DFT results

| crystal | system | theory | remark | result |
|---|---|---|---|---|
| amorphous In-Zn-O with In:Zn = 1:1 | In atom (bonded to 5 O; 2.96 Å from the defect) at an O vacancy with one H 2.0 Å away (charge -1; as H on metal; the missing O was bonded to 3 In and 1 Zn; the metals nearest to the vacant site are Zn at 1.5 Å, In at 2.0 Å, In at 2.3 Å, In at 2.8 Å and In at 3.0 Å) | DFT (r2SCAN) | such values missed their lab check, which had only other elements; a learned potential made the glass; it may ionize in a larger cell; metals trap two of the electrons, and in HSE06 such forms are almost never as stable as charge +1 | quadrupole coupling C_Q of ¹¹⁵In -83 MHz; field-gradient asymmetry η 0.34 |
| amorphous In-Ga oxide (In:Ga = 2:1) | In atom (bonded to 5 O; to 6 O without the defect; 1.80 Å from the defect) at an O vacancy (charge +2; the missing O was bonded to 4 In; nearest metals In at 1.8 Å, In at 2.3 Å, In at 2.5 Å, In at 2.8 Å and Ga at 3.5 Å) | LAK on r2SCAN geometries | such values missed their lab check, which had only other elements; a learned potential made the glass; includes a lasting rearrangement of the glass | quadrupole coupling C_Q of ¹¹⁵In 192 MHz |
| In2O3 in the amorphous state | In atom (bonded to 5 O; to 4 O without the defect; 2.80 Å from the defect) at interstitial H (charge -1; as a hydroxyl; nearest metals In at 2.5 Å, In at 2.6 Å, In at 2.8 Å, In at 2.9 Å and In at 3.3 Å) | DFT (r2SCAN) | such values missed their lab check, which had only other elements; a learned potential made the glass; it may ionize in a larger cell; metals trap two of the electrons, and in HSE06 such forms are almost never as stable as charge +1 | quadrupole coupling C_Q of ¹¹⁵In -186 MHz; field-gradient asymmetry η 0.18 |
| amorphous oxide with a metal composition of In:Ga:Zn = 3:1:2 | In atom (bonded to 5 O and 1 H; to 5 O without the defect; 2.10 Å from the defect) at an O vacancy holding two H (charge 0; as two H on metals; the missing O was bonded to 4 In; nearest metals In at 2.1 Å, In at 2.2 Å, In at 2.5 Å, In at 2.5 Å and Ga at 3.6 Å) | DFT (r2SCAN) | such values missed their lab check, which had only other elements; a learned potential made the glass | quadrupole coupling C_Q of ¹¹⁵In 210 MHz; field-gradient asymmetry η 0.42 |
| amorphous In-Zn-O with In:Zn = 5:1 | In atom (neighbours O at 2.06, 2.13, 2.27 and 2.30 Å; H at 1.82 Å; nearest metal Zn at 3.29 Å; 1.82 Å from the defect) at an O vacancy holding one H (charge -1; as H on metal; the missing O was bonded to 4 In; nearest metals In at 2.0 Å, In at 2.2 Å, In at 2.3 Å, In at 2.4 Å and Zn at 3.3 Å) | DFT (r2SCAN) | such values missed their lab check, which had only other elements; a learned potential made the glass; it may ionize in a larger cell; metals trap two of the electrons, and in HSE06 such forms are almost never as stable as charge +1 | quadrupole coupling C_Q of ¹¹⁵In -321 MHz; field-gradient asymmetry η 0.28 |
| amorphous In-Ga-O with In:Ga = 3:1 | In atom (bonded to 6 O; to 7 O without the defect; 2.74 Å from the defect) at an O vacancy holding one H (charge +1; as H on metal; the missing O was bonded to 4 In; nearest metals In at 2.2 Å, In at 2.4 Å, In at 2.6 Å, In at 2.7 Å and Ga at 2.9 Å) | LAK on r2SCAN geometries | such values missed their lab check, which had only other elements; a learned potential made the glass | quadrupole coupling C_Q of ¹¹⁵In 164 MHz |
| amorphous In-Ga-O with In:Ga = 1:1 | In atom (bonded to 5 O; 3.53 Å from the defect) at an O vacancy holding two H (charge +2; as one H on metal and a hydroxyl; the missing O was bonded to 3 Ga; nearest metals Ga at 1.9 Å, Ga at 2.0 Å, Ga at 2.4 Å, In at 3.3 Å and Ga at 3.3 Å) | DFT (r2SCAN) | such values missed their lab check, which had only other elements; a learned potential made the glass; the sign means little, as η is near 1 | quadrupole coupling C_Q of ¹¹⁵In -235 MHz; field-gradient asymmetry η 0.99 |
| amorphous In-Zn-O with In:Zn = 2:1 | In atom (bonded to 6 O; 2.85 Å from the defect) at interstitial H (charge +1; as a hydroxyl; nearest metals Zn at 2.4 Å, In at 2.5 Å, Zn at 2.5 Å, In at 2.9 Å and Zn at 3.1 Å) | DFT (r2SCAN) | such values missed their lab check, which had only other elements; a learned potential made the glass | quadrupole coupling C_Q of ¹¹⁵In -179 MHz; field-gradient asymmetry η 0.45 |
| amorphous In-Ga-O with In:Ga = 1:2 | In atom (bonded to 6 O; 3.81 Å from the defect) at interstitial H (charge -1; as H on metal; nearest metals Ga at 1.8 Å, In at 2.0 Å, In at 2.7 Å, Ga at 3.2 Å and In at 3.4 Å) | LAK on r2SCAN geometries | such values missed their lab check, which had only other elements; a learned potential made the glass; usually not the lowest form at this charge | quadrupole coupling C_Q of ¹¹⁵In -92 MHz |
| amorphous oxide with a metal composition of In:Ga:Zn = 3:1:1 | In atom (bonded to 6 O; to 5 O without the defect; 3.64 Å from the defect) at interstitial H (charge -1; as H on metal; nearest metals In at 1.8 Å, In at 2.2 Å, In at 2.8 Å, Ga at 3.6 Å and In at 3.6 Å) | DFT (r2SCAN) | such values missed their lab check, which had only other elements; a learned potential made the glass; the structure isn't a minimum in HSE06; usually not the lowest form at this charge; includes a lasting rearrangement of the glass | quadrupole coupling C_Q of ¹¹⁵In -249 MHz; field-gradient asymmetry η 0.66 |
| amorphous In-Ga-Zn oxide (In:Ga:Zn = 3:2:1) | In atom (bonded to 6 O at 2.08 to 2.46 Å), defect-free, quenched sample 4 | HSE06 on r2SCAN geometries | such values missed their lab check, which had only other elements; a learned potential made the glass | quadrupole coupling C_Q of ¹¹⁵In -309 MHz |
| amorphous In-Zn-O with In:Zn = 1:5 | In atom (bonded to 6 O; 3.24 Å from the defect) at interstitial H (charge -1; as H on metal; nearest metals Zn at 1.7 Å, In at 1.9 Å, In at 2.8 Å, Zn at 2.8 Å and Zn at 2.9 Å) | HSE06 on r2SCAN geometries | such values missed their lab check, which had only other elements; a learned potential made the glass; usually not the lowest form at this charge | quadrupole coupling C_Q of ¹¹⁵In 222 MHz |
| amorphous In-Ga-Zn oxide (In:Ga:Zn = 2:3:1) | In atom (bonded to 5 O; 2.53 Å from the defect) at an O vacancy (charge +2; the missing O was bonded to 2 Ga and 1 Zn; nearest metals Zn at 2.2 Å, In at 2.5 Å, Ga at 2.7 Å, Ga at 3.0 Å and Zn at 3.2 Å) | DFT (r2SCAN) | such values missed their lab check, which had only other elements; a learned potential made the glass; the sign means little, as η is near 1 | quadrupole coupling C_Q of ¹¹⁵In -259 MHz; field-gradient asymmetry η 0.91 |
| amorphous oxide with a metal composition of In:Ga:Zn = 4:1:1 | In atom (bonded to 6 O at 2.07 to 2.61 Å), defect-free quenched configuration #5 | HSE06 on r2SCAN geometries | such values missed their lab check, which had only other elements; a learned potential made the glass | quadrupole coupling C_Q of ¹¹⁵In -222 MHz |
| amorphous oxide with a metal composition of In:Ga:Zn = 5:1:6 | In atom (bonded to 6 O at 2.11 to 2.34 Å), defect-free quenched configuration #5 | HSE06 on r2SCAN geometries | such values missed their lab check, which had only other elements; a learned potential made the glass | quadrupole coupling C_Q of ¹¹⁵In 196 MHz |
| amorphous In-Ga-Zn oxide (In:Ga:Zn = 1:4:1) | In atom (bonded to 5 O; to 6 O without the defect; 2.50 Å from the defect) at an O vacancy (charge +2; the missing O was bonded to 3 In and 1 Ga; nearest metals In at 2.4 Å, In at 2.5 Å, In at 2.5 Å, Ga at 2.5 Å and Ga at 3.2 Å) | DFT (r2SCAN) | such values missed their lab check, which had only other elements; a learned potential made the glass; includes a lasting rearrangement of the glass | quadrupole coupling C_Q of ¹¹⁵In 124 MHz; field-gradient asymmetry η 0.34 |
| amorphous oxide with a metal composition of In:Ga:Zn = 5:1:3 | In atom (bonded to 5 O; to 4 O without the defect; 3.64 Å from the defect) at an O vacancy (charge 0; the missing O was bonded to 4 In; nearest metals In at 1.8 Å, In at 1.9 Å, In at 1.9 Å, In at 3.6 Å and In at 3.7 Å) | HSE06 on r2SCAN geometries | such values missed their lab check, which had only other elements; a learned potential made the glass; the sign means little, as η is near 1 | quadrupole coupling C_Q of ¹¹⁵In 209 MHz |
| amorphous oxide with a metal composition of In:Ga:Zn = 10:1:1 | In atom (bonded to 5 O; to 6 O without the defect; 3.59 Å from the defect) at interstitial H (charge -1; as H on metal; nearest metals In at 1.9 Å, In at 2.0 Å, Zn at 2.5 Å, In at 3.0 Å and In at 3.6 Å) | LAK on r2SCAN geometries | such values missed their lab check, which had only other elements; a learned potential made the glass; usually not the lowest form at this charge | quadrupole coupling C_Q of ¹¹⁵In -264 MHz |
| amorphous oxide with a metal composition of In:Ga:Zn = 1:1:2 | In atom (bonded to 5 O; 2.80 Å from the defect) at an O vacancy holding one H (charge +1; as H on metal; the missing O was bonded to 1 In and 2 Zn; nearest metals Zn at 1.9 Å, Zn at 1.9 Å, In at 2.8 Å, Ga at 3.2 Å and Ga at 3.4 Å) | LAK on r2SCAN geometries | such values missed their lab check, which had only other elements; a learned potential made the glass | quadrupole coupling C_Q of ¹¹⁵In -417 MHz |
| amorphous InGaZnO4 of low density (5.24 g/cm³) | In atom (bonded to 5 O; 3.57 Å from the defect) at an O vacancy with one H 2.4 Å away (charge -1; as H on metal; the missing O was bonded to 1 Ga and 2 Zn; the metals nearest to the vacant site are Zn at 1.5 Å, Ga at 1.6 Å, Zn at 1.6 Å, Zn at 3.5 Å and Ga at 3.6 Å) | LAK on r2SCAN geometries | such values missed their lab check, which had only other elements; a learned potential made the glass; metals trap two of the electrons, and in HSE06 such forms are almost never as stable as charge +1 | quadrupole coupling C_Q of ¹¹⁵In 211 MHz |